DFT results

1. ordered Sn0.2Ge0.8S0.4Te0.6 [Cm, no. 8]: SevenNet-l3i5 (machine-learned potential) (remark: without LO-TO splitting) highest-frequency Γ mode without LO–TO splitting 249 cm⁻¹
2. FePTa4 [P4/mcc, no. 124], +2.4% (001) biaxial strain: DFT (LDA) (remark: doubtful) extinction coefficient k at 589 nm 3.078
3. Ba3O9Ti2Zr [Amm2, no. 38]: AK13 me* 0.89 m0
4. Ni2CuAl [P4/mmm]: PET-OMat-S (machine-learned potential) volume 12 A^3/atom
5. NaO5PZr [C2/c, no. 15]: DFT-HSE06 computed bandgap 5.9 eV
6. Cu3AgIn5 [I-4m2]: PET-OMat-S (machine-learned potential) VRH shear modulus G 18.92 GPa, isotropic Young's modulus in the Voigt–Reuss–Hill (VRH) scheme 51.20 GPa, elastic stiffness c11 84.43 GPa, elastic stiffness c12 42.98 GPa, elastic stiffness c13 45.09 GPa, elastic stiffness c33 87.99 GPa
7. CoNi7B4 [Amm2], -1% uniaxial strain along [001]: SOGGA net magnetic moment μ 0.1 Bohr magnetons per atom
8. Ir4MgY [F-43m, no. 216]: HSE12s average DOS within approximately ±0.2 eV of the Fermi level 0.700 states/eV per atom
9. FeMn5 [P4/mmm, no. 123], lattice fixed to that of FeNi5: DFT-HSE06 (remark: doubtful: the cells may be in different spin or electronic states, so their differences needn't come from the stated change) average DOS within approximately ±0.2 eV of the Fermi level 0.505 states/eV per atom, spin polarization around the Fermi energy -3.98 %, maximum local spin moment 3.411 μ_B
10. Ba2OHI [P-1], P-1 order with 43% unlike pairs: SOGGA11 (remark: doubtful: it includes the strain energy of another functional's geometry) formation energy -1.5 eV per atom
11. InTeF [P-1]: HSE06+D3(BJ) computed minimum direct band gap 1.734 eV
12. AsNiZr [Cmcm, no. 63], (001)-plane biaxial strain: +1.6%, cell clamped out of plane: DFT (LDA) average DOS within approximately ±0.2 eV of the Fermi level 0.857 states/eV per atom
13. Zn3Pt2Ga4 [C2/m]: OFR2 (remark: doubtful: it includes the strain energy of another functional's geometry) formation energy -0.3 eV per atom
14. CsAsO2 [P3121]: DFT (LDA) (remark: doubtful: the cell is unstable against strain in DFT) elastic stiffness c44 20.68 GPa, Poisson's ratio (Voigt–Reuss–Hill average) 0.323
15. Co4Ga2MnV [R-3m, no. 166], R-3m configuration, 50% heteroatomic pairs: DFT-PBEsol computed bandgap 0.0 eV
16. Ge2PbSn [Pmc21, no. 26]: DFT-PBEsol average DOS within approximately ±0.2 eV of the Fermi level 0.100 states/eV per atom
17. CsKSn2As2 [P3m1]: DFT-r2SCAN hole effective mass (harmonic mean over directions) 0.329 m0, VRH shear modulus G 17.22 GPa, isotropic Young's modulus in the Voigt–Reuss–Hill (VRH) scheme 42.77 GPa, elastic stiffness c11 53.34 GPa, elastic stiffness c12 17.44 GPa
18. Cd5S4Se [I4/m], +2% uniaxial strain along [001], other dimensions held: vdW-DF-C09 strain energy Es 3.614 meV per atom, uniaxial stress (+ tensile, − compressive) 2.753 GPa
19. RaMoF6 [R-3m]: DFT-PBEsol formation energy -3.0 eV per atom
20. CdCl12Cs4In2 [R-3m, no. 166]: PET-OMAD-S (machine-learned potential) bulk modulus K 17 GPa
21. Al2C2MoV3 [P3m1, no. 156]: DFT-PBEsol computed bandgap 0.0 eV
22. B2 GaRu [Pm-3m, no. 221]: HSEsol average DOS within approximately ±0.2 eV of the Fermi level 0.549 states/eV per atom, mean Fermi velocity ⟨vF⟩ 7.989 10⁵ m/s
23. C8Si5Ta3 [P3m1, no. 156]: PET-OMat-S (machine-learned potential) volume 12 A^3/atom
24. C7H9NO2Se [P1, no. 1]: r2SCAN+D3(BJ) computed bandgap 4.4 eV